Calculated properties

* PtSiZr [Pnma]: DFT-PBEsol crystal density 10.84 g/cm^3, density of states at the Fermi energy 0.11 per eV per atom
* NbNiIn [F-43m]: r2SCAN+rVV10 enthalpy of formation -0.18 eV atom⁻¹
* Na3H(OH)2 [C2]: DFT-r2SCAN (remark: without LO-TO splitting) ω_max(Γ) 3673 cm⁻¹
* Na5CuO2Te [P4/mmm]: r2SCAN, of the electrons alone, at long wavelengths optical refractive index 1.896, birefringence magnitude 0.009
* Y2ON [P-6m2]: DFT-r2SCAN enthalpy of formation -2.43 eV atom⁻¹
* GaKSr₂Te₄ [I-42m]: DFT-HSE06 volume per atom 34.0 A^3/atom
* BCaPt₂ [P6₂22]: DFT-r2SCAN enthalpy of formation -0.87 eV atom⁻¹
* BiCdClO₂ [P2₁/m]: DFT-r2SCAN static k value 15.5
* Ga₇In₂Lu₃O₁₈ [Cm]: DFT-r2SCAN total magnetic moment per atom 0.00 μ_B/atom
* D03 Fe₃Ge, double counting: fixed, kelvin: 600: PBEsol+DMFT at 600 K with a fixed double counting, paramagnetic E_g (DMFT, paramagnetic) 0.0 eV, max. long-lived local moment m_z (DMFT, PM phase) 2.4 Bohr magnetons, largest equal-time local moment ⟨m_z²⟩^(1/2) from dynamical mean-field theory (DMFT) 2.64 Bohr magnetons
* ordered ZrSe₁.₅S₀.₅ [R-3m]: DFT-r2SCAN energy relative to competing phases 10 meV/atom
* CaSnTe₂ [P4/mmm], gap: own, wavelength: 589, thickness: 500: r2SCAN+rVV10 with independent particles and r2SCAN+rVV10's gap electronic contribution to the relative permittivity at the independent-particle level 22.47
* P2O5 [Fdd2]: DFT-HSE06 computed minimum vertical gap between the valence and conduction bands 7.63 eV
* P₂S₆SnTl₂ [P-3]: r2SCAN, averaged at 300 K average hole effective mass 0.76 m_e
* LiPtH [P4/mmm]: DFT-r2SCAN crystal density 11.62 g/cm^3, energy relative to competing phases 33 meV/atom, atomisation energy per atom 3.69 eV atom⁻¹, density of states at the Fermi energy 0.20 per eV per atom
* Mn2Fe2N [P4/mmm]: DFT-PBE crystal density 7.26 g/cm^3, energy relative to competing phases 79 meV/atom, atomisation energy per atom 4.67 eV atom⁻¹, density of states at the Fermi energy 0.66 per eV per atom
* cubic OSZr: derived from G0W0@r2SCAN (with r2SCAN's spin-orbit coupling added) computed absolute difference between the G0W0+SOC band gap and 0.8 eV 2.95 eV
* KGe2As2 [R-3m]: r2SCAN+rVV10 enthalpy of formation -0.21 eV atom⁻¹
* SrPtH3 [I4/mcm]: DFT-r2SCAN crystal density 8.07 g/cm^3, energy relative to competing phases 39 meV/atom, atomisation energy per atom 3.53 eV atom⁻¹, density of states at the Fermi energy 0.11 per eV per atom
* Al₃B₄O₁₂Tl [R32]: DFT-r2SCAN crystal density 4.83 g/cm^3, energy relative to competing phases -9 meV/atom, atomisation energy per atom 6.22 eV atom⁻¹
* Nb2CAs MAX phase [P63/mmc]: DFT-r2SCAN volume per atom 14.4 A^3/atom
* Pd₂Si₂Y [I4/mmm]: phonons alone in r2SCAN, at 300 K r2SCAN electron mean free path at 300 K 8.5 nm
* Bi₂Se₃ [C2/m]: r2SCAN+rVV10 minimum optical vibrational frequency 39 cm⁻¹, wavenumber of the highest vibrational mode at the Brillouin zone center with TO–LO splitting 174 cm⁻¹
* BiGaTe₄Tl₂ [I-42m]: r2SCAN+rVV10 crystal density 7.57 g/cm^3, energy relative to competing phases 69 meV/atom, atomisation energy per atom 2.86 eV atom⁻¹
* O₈UV₂ [Cmm2]: DFT-r2SCAN crystal density 5.48 g/cm^3, energy relative to competing phases 69 meV/atom, atomisation energy per atom 6.12 eV atom⁻¹ [measured: O8UV2 (orthorhombic, Pnma): density = 4.43 g/cm³ (experimental density)]
* CaSe₄Y₂ [I-42d]: r2SCAN+rVV10 crystal density 5.34 g/cm^3, energy relative to competing phases 34 meV/atom, atomisation energy per atom 5.30 eV atom⁻¹ [measured: CaSe4Y2 (Yb3Se4 type): density = 4.47 g/cm³ (X-ray)]
* Ca₂GaHg [Fm-3m]: DFT-PBEsol logarithmic average phonon frequency ω_log with spin-orbit coupling 7.2 meV, clean-limit London penetration depth with spin-orbit coupling 43 nm, intrinsic coherence length ξ_0 (SOC included) 1406 nm, product λ⟨ω²⟩ of EPC constant and mean square phonon frequency (SOC included) 61 meV²
* AlLiTi₂Zn₂ [P4/mmm]: DFT-PBEsol bulk modulus B 77 GPa, shear modulus μ 52 GPa, tensile modulus 127 GPa
* ordered SrSn₀.₅Ge₀.₅O₃ [I4/m]: DD-r2SCANH with spin-orbit coupling computed band gap 4.13 eV
* ordered Mg₀.₅Cd₀.₅Se₂C₂N₂ [P-1]: DFT-HSE06 computed minimum vertical gap between the valence and conduction bands 3.76 eV
* In₅Sn₃ [Cmcm]: DFT-r2SCAN computed band gap 0.00 eV
* F₃InSn [P4mm], gap: HSE06, wavelength: 589, thickness: 500: r2SCAN with independent particles and HSE06's gap, at 589 nm index of refraction at λ = 589 nm (if hν is below the direct bandgap) 1.95, refractive-index anisotropy Δn at 589 nm (when below the direct energy gap) 0.045